According to DFT (r2SCAN), interstitial Zr in c-silicon (in its lowest form at each charge) (remark: the spin is unsure) has an isotropic principal value of the elastic dipole (positive if it expands the crystal) (charge +1, Fermi level at the valence band top) of 9.8 eV.